Relaxed structures from a DFT study of Sn substituting for Al at the coincidence interface of Al-terminated θ-CuAl2(001) with two sheets of graphene

They can include metastable forms and reference structures, such as a clean host or a free molecule. Learned potentials proposed many of the starting structures, and made any amorphous part.

A periodic cell (Al59C80Cu30Sn), relaxed in r2SCAN+rVV10 with the first 58 atoms held:
170
Lattice="5.9905 5.9905 0 -11.981 5.9905 0 -0.4196 -0.4196 19.7198" pbc="T T T"
C -1.664 1.918 14.944
C -3.055 2.309 14.935
C 0.729 2.502 14.941
C -0.66 2.914 14.92
C -5.859 3.106 14.927
C -7.25 3.51 14.918
C -1.061 4.307 14.917
C -2.451 4.716 14.936
C -7.655 4.902 14.927
C -9.041 5.315 14.938
C -0.06 5.302 14.94
C -5.254 5.507 14.93
C 3.722 5.499 14.941
C 2.335 5.91 14.925
C -2.864 6.102 14.932
C -4.254 6.506 14.918
C -9.45 6.704 14.92
C -10.842 7.105 14.925
C 1.934 7.302 14.92
C -8.452 7.706 14.935
C 0.545 7.71 14.938
C -4.659 7.897 14.932
C -6.044 8.309 14.936
C -2.257 8.504 14.942
C -8.843 9.097 14.944
C -6.454 9.7 14.917
C -7.846 10.1 14.92
C -5.459 10.701 14.94
C -1.261 0.516 14.996
C 1.737 3.51 14.996
C -3.456 3.708 14.985
C -4.858 4.113 14.963
C 1.332 4.911 14.953
C -6.648 5.902 14.963
C -11.84 6.102 14.953
C -0.46 6.701 14.998
C -1.862 7.109 14.981
C -7.053 7.305 14.985
C -3.652 8.898 14.981
C -4.059 10.301 14.998
Cu -1.098 0.675 17.244
Cu 1.895 3.673 17.244
Cu -3.961 3.789 17.232
Cu -6.971 6.799 17.232
Cu -0.973 6.787 17.231
Cu -3.974 9.788 17.231
Al -3.086 1.701 18.49
Al -6.033 2.825 18.484
Al -0.11 2.755 18.494
Al -7.935 4.728 18.484
Al -1.942 4.727 18.487
Al 3.975 4.66 18.494
Al -10.982 5.792 18.486
Al -4.933 5.828 18.483
Al 1.022 5.769 18.486
Al -9.06 7.675 18.49
Al -3.03 7.73 18.478
Al -6.034 8.819 18.487
Al 1.438 2.107 1.11
Al -1.545 3.216 1.095
Al -5.629 5.135 1.084
Al 0.34 5.12 1.104
Al -8.626 6.226 1.1
Al -2.639 6.233 1.094
Al 3.331 6.203 1.109
Al -4.532 8.127 1.097
Al 1.458 8.124 1.092
Al -7.541 9.213 1.094
Al -1.532 9.226 1.103
Al -5.644 11.102 1.103
Cu -0.606 1.169 2.292
Cu -3.587 4.178 2.276
Cu 2.39 4.16 2.293
Cu -6.58 7.174 2.285
Cu -0.59 7.173 2.28
Cu -3.588 10.168 2.289
Al -2.631 2.139 3.465
Al -5.619 3.211 3.46
Al 0.36 3.204 3.48
Al -7.547 5.141 3.474
Al -1.552 5.137 3.459
Al 4.427 5.126 3.471
Al -10.547 6.201 3.47
Al -4.549 6.209 3.458
Al 1.437 6.201 3.468
Al -8.615 8.13 3.469
Al -2.625 8.133 3.462
Al -5.62 9.203 3.479
Cu -0.595 1.169 4.689
Cu -3.587 4.176 4.666
Cu 2.399 4.168 4.689
Cu -6.58 7.173 4.677
Cu -0.596 7.169 4.672
Cu -3.59 10.159 4.681
Al -4.532 2.121 5.817
Al 1.447 2.128 5.845
Al -1.535 3.226 5.828
Al -5.639 5.113 5.819
Al 0.347 5.119 5.833
Al -8.636 6.223 5.837
Al -2.644 6.221 5.816
Al 3.339 6.224 5.82
Al -4.548 8.125 5.848
Al -7.525 9.213 5.842
Al -1.53 9.215 5.831
Al -5.634 11.101 5.846
Cu -0.594 1.177 7.141
Cu -3.58 4.163 7.102
Cu 2.402 4.175 7.141
Cu -6.598 7.138 7.114
Cu -0.586 7.161 7.112
Cu -3.555 10.172 7.119
Al -2.675 2.101 8.081
Al -5.626 3.22 8.093
Al 0.297 3.281 8.081
Al -7.464 5.059 8.078
Al -1.54 5.118 8.091
Al 4.451 5.121 8.057
Al -4.503 6.204 8.078
Al -10.484 6.265 8.076
Al 1.482 6.255 8.084
Al -8.687 8.074 8.073
Al -2.653 8.056 8.069
Sn -5.572 9.149 8.452
C -1.183 0.605 11.638
C -2.575 1.008 11.628
C -0.18 1.608 11.632
C -2.98 2.401 11.618
C -4.374 2.806 11.618
C -0.584 3.001 11.624
C -1.976 3.405 11.618
C -7.173 3.6 11.642
C 1.812 3.6 11.633
C -8.566 4.004 11.646
C 0.42 4.004 11.625
C -4.778 4.199 11.632
C -6.17 4.603 11.643
C 2.816 4.603 11.634
C -2.381 4.798 11.618
C -3.774 5.203 11.631
C -8.97 5.397 11.635
C 0.016 5.397 11.62
C -10.363 5.802 11.637
C -1.377 5.802 11.618
C -6.574 5.995 11.646
C 2.412 5.995 11.626
C -7.967 6.4 11.635
C 1.019 6.4 11.616
C -4.178 6.595 11.649
C -10.768 7.195 11.633
C -1.782 7.195 11.635
C -8.372 7.793 11.637
C 0.614 7.794 11.618
C -9.765 8.198 11.634
C -0.779 8.198 11.632
C -7.773 10.189 11.647
C -6.769 11.193 11.649
C -5.571 6.998 11.657
C -3.175 7.599 11.654
C -5.976 8.391 11.666
C -7.369 8.796 11.653
C -3.578 8.991 11.663
C -4.971 9.396 11.668
C -5.376 10.789 11.658
Cu -1.041 0.731 19.616
Cu 1.949 3.729 19.617
Cu -3.998 3.767 19.601
Cu -6.995 6.764 19.605
Cu -1.005 6.763 19.605
Cu -3.997 9.756 19.611

A periodic cell (Al59C80Cu30Sn), relaxed in r2SCAN+rVV10 with the first 58 atoms held:
170
Lattice="5.9905 5.9905 0 -11.981 5.9905 0 -0.4196 -0.4196 19.7198" pbc="T T T"
C -1.664 1.918 14.944
C -3.055 2.309 14.935
C 0.729 2.502 14.941
C -0.66 2.914 14.92
C -5.859 3.106 14.927
C -7.25 3.51 14.918
C -1.061 4.307 14.917
C -2.451 4.716 14.936
C -7.655 4.902 14.927
C -9.041 5.315 14.938
C -0.06 5.302 14.94
C -5.254 5.507 14.93
C 3.722 5.499 14.941
C 2.335 5.91 14.925
C -2.864 6.102 14.932
C -4.254 6.506 14.918
C -9.45 6.704 14.92
C -10.842 7.105 14.925
C 1.934 7.302 14.92
C -8.452 7.706 14.935
C 0.545 7.71 14.938
C -4.659 7.897 14.932
C -6.044 8.309 14.936
C -2.257 8.504 14.942
C -8.843 9.097 14.944
C -6.454 9.7 14.917
C -7.846 10.1 14.92
C -5.459 10.701 14.94
C -1.261 0.516 14.996
C 1.737 3.51 14.996
C -3.456 3.708 14.985
C -4.858 4.113 14.963
C 1.332 4.911 14.953
C -6.648 5.902 14.963
C -11.84 6.102 14.953
C -0.46 6.701 14.998
C -1.862 7.109 14.981
C -7.053 7.305 14.985
C -3.652 8.898 14.981
C -4.059 10.301 14.998
Cu -1.098 0.675 17.244
Cu 1.895 3.673 17.244
Cu -3.961 3.789 17.232
Cu -6.971 6.799 17.232
Cu -0.973 6.787 17.231
Cu -3.974 9.788 17.231
Al -3.086 1.701 18.49
Al -6.033 2.825 18.484
Al -0.11 2.755 18.494
Al -7.935 4.728 18.484
Al -1.942 4.727 18.487
Al 3.975 4.66 18.494
Al -10.982 5.792 18.486
Al -4.933 5.828 18.483
Al 1.022 5.769 18.486
Al -9.06 7.675 18.49
Al -3.03 7.73 18.478
Al -6.034 8.819 18.487
Al 1.438 2.106 1.109
Al -1.542 3.209 1.094
Al -5.635 5.136 1.085
Al 0.346 5.111 1.105
Al -8.627 6.227 1.099
Al -2.641 6.232 1.089
Al 3.334 6.196 1.116
Al -4.536 8.127 1.104
Al 1.465 8.115 1.087
Al -7.547 9.206 1.105
Al -1.535 9.227 1.1
Al -5.642 11.102 1.111
Cu -0.602 1.163 2.303
Cu -3.589 4.175 2.267
Cu 2.396 4.152 2.309
Cu -6.587 7.176 2.296
Cu -0.588 7.166 2.27
Cu -3.589 10.171 2.292
Al -5.624 3.209 3.443
Al -1.551 5.127 3.442
Al -2.63 8.125 3.449
Al -2.634 2.13 3.458
Al 0.371 3.193 3.49
Al -7.547 5.144 3.473
Al 4.421 5.125 3.497
Al -10.537 6.21 3.478
Al -4.561 6.206 3.46
Al 1.441 6.186 3.471
Al -8.615 8.127 3.504
Al -5.623 9.197 3.483
Cu -3.591 4.169 4.645
Cu -0.594 7.159 4.647
Cu -0.604 1.172 4.701
Cu 2.394 4.155 4.72
Cu -6.592 7.161 4.704
Cu -3.579 10.151 4.686
Al -4.534 2.113 5.79
Al -1.55 3.237 5.814
Al -5.631 5.102 5.814
Al 0.338 5.123 5.829
Al -2.646 6.215 5.791
Al -4.534 8.098 5.837
Al -1.514 9.199 5.807
Al -5.649 11.085 5.791
Al 1.427 2.122 5.886
Al -8.632 6.196 5.871
Al 3.336 6.209 5.863
Al -7.549 9.188 5.884
Cu -3.589 4.169 7.07
Cu -0.595 7.162 7.074
Cu -3.547 10.141 7.129
Cu -0.613 1.205 7.154
Cu 2.373 4.188 7.189
Cu -6.566 7.13 7.166
Al -7.365 4.934 8.04
Al -2.703 2.123 8.075
Al -5.528 3.113 8.135
Al 0.164 3.386 8.055
Al 4.514 5.087 8.084
Al -1.652 5.227 8.144
Al -4.485 6.214 8.079
Al 1.448 6.271 8.095
Al -2.649 8.057 8.061
Al -5.612 9.226 8.095
Al -10.711 6.014 8.161
Sn -8.765 7.971 8.356
C -1.353 0.619 11.626
C -2.745 1.023 11.621
C 1.042 1.22 11.633
C -0.35 1.623 11.627
C 2.045 2.222 11.647
C -3.15 2.416 11.614
C -4.543 2.821 11.612
C -0.754 3.015 11.623
C -2.147 3.419 11.614
C -7.343 3.615 11.631
C 1.642 3.614 11.639
C -8.736 4.018 11.628
C 0.249 4.019 11.628
C -4.948 4.214 11.623
C 4.038 4.213 11.633
C -6.34 4.618 11.635
C 2.646 4.617 11.632
C -2.552 4.812 11.609
C -3.945 5.217 11.617
C 5.042 5.217 11.628
C -9.139 5.411 11.628
C -0.155 5.411 11.618
C -10.534 5.816 11.623
C -1.548 5.816 11.61
C -6.744 6.01 11.637
C 2.242 6.01 11.62
C -8.137 6.414 11.639
C 0.849 6.414 11.612
C -4.349 6.61 11.624
C -5.741 7.013 11.63
C -1.953 7.21 11.62
C -3.345 7.613 11.627
C -8.542 7.807 11.647
C 0.444 7.808 11.611
C -0.949 8.213 11.621
C -6.146 8.406 11.628
C -7.538 8.811 11.64
C -3.748 9.005 11.626
C -5.142 9.41 11.621
C -5.547 10.803 11.627
Cu -1.04 0.728 19.62
Cu 1.952 3.728 19.625
Cu -3.998 3.766 19.6
Cu -6.995 6.763 19.609
Cu -1.004 6.762 19.603
Cu -3.998 9.755 19.61

A periodic cell (Al59C80Cu30Sn), relaxed in r2SCAN+rVV10 with the first 58 atoms held:
170
Lattice="5.9905 5.9905 0 -11.981 5.9905 0 -0.4196 -0.4196 19.7198" pbc="T T T"
C -1.664 1.918 14.944
C -3.055 2.309 14.935
C 0.729 2.502 14.941
C -0.66 2.914 14.92
C -5.859 3.106 14.927
C -7.25 3.51 14.918
C -1.061 4.307 14.917
C -2.451 4.716 14.936
C -7.655 4.902 14.927
C -9.041 5.315 14.938
C -0.06 5.302 14.94
C -5.254 5.507 14.93
C 3.722 5.499 14.941
C 2.335 5.91 14.925
C -2.864 6.102 14.932
C -4.254 6.506 14.918
C -9.45 6.704 14.92
C -10.842 7.105 14.925
C 1.934 7.302 14.92
C -8.452 7.706 14.935
C 0.545 7.71 14.938
C -4.659 7.897 14.932
C -6.044 8.309 14.936
C -2.257 8.504 14.942
C -8.843 9.097 14.944
C -6.454 9.7 14.917
C -7.846 10.1 14.92
C -5.459 10.701 14.94
C -1.261 0.516 14.996
C 1.737 3.51 14.996
C -3.456 3.708 14.985
C -4.858 4.113 14.963
C 1.332 4.911 14.953
C -6.648 5.902 14.963
C -11.84 6.102 14.953
C -0.46 6.701 14.998
C -1.862 7.109 14.981
C -7.053 7.305 14.985
C -3.652 8.898 14.981
C -4.059 10.301 14.998
Cu -1.098 0.675 17.244
Cu 1.895 3.673 17.244
Cu -3.961 3.789 17.232
Cu -6.971 6.799 17.232
Cu -0.973 6.787 17.231
Cu -3.974 9.788 17.231
Al -3.086 1.701 18.49
Al -6.033 2.825 18.484
Al -0.11 2.755 18.494
Al -7.935 4.728 18.484
Al -1.942 4.727 18.487
Al 3.975 4.66 18.494
Al -10.982 5.792 18.486
Al -4.933 5.828 18.483
Al 1.022 5.769 18.486
Al -9.06 7.675 18.49
Al -3.03 7.73 18.478
Al -6.034 8.819 18.487
Al 1.431 2.114 1.124
Al -1.542 3.215 1.092
Al -5.63 5.135 1.082
Al 0.342 5.117 1.101
Al -8.631 6.231 1.096
Al -2.638 6.231 1.095
Al 3.33 6.203 1.125
Al -4.529 8.124 1.094
Al 1.459 8.123 1.09
Al -7.544 9.211 1.099
Al -1.532 9.226 1.1
Al -5.642 11.106 1.108
Cu -0.609 1.167 2.319
Cu -3.587 4.186 2.28
Cu 2.392 4.163 2.319
Cu -6.582 7.173 2.28
Cu -0.599 7.172 2.282
Cu -3.587 10.17 2.284
Al -2.622 2.171 3.447
Al 1.406 6.192 3.447
Al -5.618 3.21 3.454
Al 0.362 3.202 3.512
Al -7.543 5.138 3.459
Al -1.555 5.138 3.469
Al 4.46 5.094 3.465
Al -10.543 6.198 3.487
Al -4.552 6.202 3.461
Al -8.613 8.123 3.487
Al -2.622 8.133 3.461
Al -5.604 9.185 3.47
Cu -0.549 1.189 4.729
Cu 2.38 4.12 4.728
Cu -3.587 4.174 4.68
Cu -6.575 7.155 4.672
Cu -0.596 7.168 4.681
Cu -3.573 10.154 4.674
Al -5.644 5.117 5.831
Al -8.633 6.221 5.827
Al -2.645 6.221 5.828
Al -4.529 8.107 5.818
Al -1.535 9.221 5.835
Al 1.448 2.126 5.935
Al -4.645 2.231 5.863
Al -1.546 3.256 5.874
Al 0.315 5.128 5.873
Sn 3.284 6.277 5.904
Al -7.507 9.179 5.868
Al -5.602 11.086 5.868
Cu -3.608 4.176 7.138
Cu -6.573 7.147 7.115
Cu -0.602 7.188 7.14
Cu -3.567 10.15 7.115
Cu -0.573 1.187 7.263
Cu 2.395 4.149 7.261
Al -5.698 3.286 8.126
Al 0.229 3.353 8.121
Al 4.613 4.961 8.142
Al -7.535 5.127 8.111
Al -1.61 5.189 8.15
Al -10.459 6.204 8.128
Al -4.514 6.243 8.083
Al -8.625 8.043 8.124
Al -2.679 8.085 8.078
Al -2.695 2.169 8.215
Al 1.395 6.255 8.222
Al -5.536 9.115 8.157
C -1.241 0.62 11.628
C -2.634 1.022 11.627
C 1.154 1.22 11.62
C -0.239 1.623 11.625
C 2.157 2.223 11.622
C -3.039 2.416 11.618
C -4.433 2.822 11.619
C -0.643 3.015 11.624
C -2.035 3.42 11.619
C -7.232 3.615 11.635
C 1.754 3.615 11.627
C -8.624 4.019 11.628
C 0.361 4.019 11.625
C -4.837 4.214 11.628
C 4.15 4.213 11.622
C -6.229 4.618 11.637
C 2.757 4.618 11.626
C -2.44 4.813 11.616
C -3.833 5.218 11.624
C 5.153 5.217 11.623
C -9.029 5.412 11.618
C -0.043 5.412 11.621
C -10.422 5.817 11.614
C -1.436 5.817 11.616
C -6.633 6.01 11.629
C 2.354 6.01 11.624
C -8.026 6.415 11.619
C 0.96 6.415 11.615
C -4.237 6.61 11.628
C -5.63 7.014 11.624
C -1.841 7.21 11.627
C -3.234 7.614 11.632
C -8.431 7.808 11.616
C 0.555 7.809 11.618
C -0.838 8.213 11.627
C -6.034 8.407 11.616
C -7.427 8.812 11.617
C -3.637 9.006 11.628
C -5.03 9.411 11.617
C -5.435 10.804 11.62
Cu -1.041 0.73 19.628
Cu 1.952 3.729 19.629
Cu -3.997 3.767 19.603
Cu -6.995 6.764 19.604
Cu -1.005 6.762 19.607
Cu -3.997 9.756 19.609

A slab (Al59C80Cu30Sn), relaxed in r2SCAN+rVV10 with the first 58 atoms held:
170
Lattice="5.9905 5.9905 0 -11.981 5.9905 0 0 0 29.23" pbc="T T F"
C -1.664 1.918 9.841
C -3.055 2.309 9.832
C 0.729 2.502 9.838
C -0.66 2.914 9.816
C -5.859 3.106 9.823
C -1.061 4.307 9.814
C -2.451 4.716 9.832
C -7.655 4.902 9.823
C 1.332 4.911 9.85
C -9.041 5.315 9.835
C -0.06 5.302 9.836
C -5.254 5.507 9.826
C 3.722 5.499 9.838
C 2.335 5.91 9.822
C -11.84 6.102 9.85
C -2.864 6.102 9.829
C -4.254 6.506 9.815
C -9.45 6.704 9.817
C -10.842 7.105 9.822
C 1.934 7.302 9.817
C -8.452 7.706 9.832
C 0.545 7.71 9.835
C -4.659 7.897 9.829
C -6.044 8.309 9.832
C -2.257 8.504 9.838
C -8.843 9.097 9.841
C -1.26 9.5 9.814
C -6.454 9.7 9.814
C -7.846 10.1 9.816
C -5.459 10.701 9.836
C 1.737 3.51 9.893
C -3.456 3.708 9.882
C -4.858 4.113 9.86
C -6.648 5.902 9.86
C 4.729 6.506 9.893
C -0.46 6.701 9.895
C -1.862 7.109 9.878
C -7.053 7.305 9.882
C -3.652 8.898 9.878
C -4.059 10.301 9.895
Cu -1.098 0.675 12.141
Cu 1.895 3.673 12.141
Cu -3.961 3.789 12.129
Cu -6.971 6.799 12.129
Cu -0.973 6.787 12.128
Cu -3.974 9.788 12.128
Al -3.086 1.701 13.387
Al -0.11 2.755 13.391
Al -7.935 4.728 13.38
Al -1.942 4.727 13.384
Al 3.975 4.66 13.391
Al -10.982 5.792 13.383
Al -4.933 5.828 13.38
Al 1.022 5.769 13.383
Al -9.06 7.675 13.387
Al -3.03 7.73 13.375
Al -6.034 8.819 13.384
Al -0.043 8.815 13.38
C -0.226 1.476 6.485
C -3.026 2.27 6.485
C -4.419 2.674 6.485
C -0.63 2.869 6.484
C -2.023 3.273 6.484
C 1.766 3.468 6.486
C 0.373 3.872 6.485
C -4.823 4.067 6.486
C -6.216 4.471 6.485
C 2.769 4.471 6.485
C -2.427 4.666 6.485
C -3.82 5.07 6.485
C -9.016 5.265 6.485
C -0.03 5.266 6.485
C -10.41 5.669 6.484
C -1.424 5.669 6.486
C -6.62 5.864 6.486
C 2.366 5.864 6.484
C -8.013 6.268 6.485
C 0.972 6.268 6.484
C -4.224 6.464 6.485
C 4.762 6.463 6.486
C -5.617 6.867 6.485
C 3.368 6.867 6.485
C -10.813 7.063 6.484
C -1.828 7.063 6.487
C -3.221 7.466 6.486
C -8.417 7.662 6.485
C 0.568 7.662 6.485
C -9.811 8.065 6.485
C -0.825 8.065 6.485
C -6.021 8.261 6.485
C -7.414 8.664 6.484
C -3.625 8.86 6.487
C -5.018 9.263 6.486
C -1.229 9.459 6.484
C -2.622 9.862 6.485
C -7.818 10.058 6.484
C -5.422 10.657 6.485
C -6.815 11.06 6.485
Cu -1.04 0.731 14.521
Cu 1.951 3.731 14.513
Cu -3.997 3.765 14.503
Cu -6.994 6.763 14.499
Cu -1.007 6.763 14.507
Cu -3.997 9.755 14.513
Al 1.016 1.686 15.715
Al -1.967 2.788 15.71
Al -6.052 4.714 15.696
Al -0.08 4.699 15.714
Al -9.05 5.808 15.709
Al -3.059 5.809 15.703
Al 2.912 5.784 15.722
Al -4.956 7.711 15.714
Al 1.034 7.702 15.704
Al -7.963 8.792 15.711
Al -1.958 8.806 15.717
Al -6.06 10.685 15.714
Cu -1.024 0.741 16.925
Cu 1.968 3.741 16.912
Cu -4.009 3.755 16.898
Cu -7.003 6.753 16.903
Cu -1.016 6.752 16.902
Cu -4.015 9.752 16.922
Al -3.046 1.714 18.091
Al -0.05 2.77 18.1
Al -7.982 4.732 18.098
Al -1.976 4.713 18.077
Al 4.004 4.701 18.108
Al -10.972 5.779 18.113
Al -4.982 5.785 18.081
Al 1.013 5.776 18.088
Al -9.041 7.705 18.093
Al -3.05 7.72 18.091
Al -6.05 8.785 18.101
Al -0.058 8.786 18.077
Cu -1.018 0.745 19.326
Cu 1.971 3.747 19.318
Cu -4.014 3.752 19.281
Cu -7.01 6.749 19.312
Cu -1.019 6.746 19.288
Cu -4.019 9.744 19.325
Al -6.063 4.69 20.449
Al -3.073 5.801 20.442
Al 1.033 7.687 20.441
Al 1.022 1.682 20.477
Al -1.968 2.805 20.462
Al -0.085 4.702 20.461
Al -9.074 5.791 20.475
Al 2.921 5.795 20.473
Al -4.963 7.689 20.467
Al -7.941 8.809 20.467
Al -1.959 8.79 20.47
Al -6.017 10.733 20.563
Cu -4.011 3.751 21.711
Cu -1.019 6.75 21.724
Cu -1.032 0.768 21.775
Cu 1.958 3.729 21.77
Cu -7.033 6.731 21.764
Cu -3.998 9.726 21.775
Al -9.188 7.566 22.631
Al -3.12 1.693 22.704
Al -0.172 2.896 22.689
Al -7.859 4.604 22.688
Al -2 4.738 22.731
Al 4.011 4.655 22.713
Al -4.952 5.791 22.712
Al 1.043 5.823 22.707
Al -3.1 7.628 22.699
Al -6.097 8.775 22.713
Al -0.028 8.764 22.731
Sn -5.18 11.564 23.376
